DFT results

crystal & symmetry & functional & density of states within about 0.2 eV of the Fermi energy [states/eV per atom] \\
\hline
Sc5Sb4Te & I4/m & DFT (r2SCAN) & 0.265 \\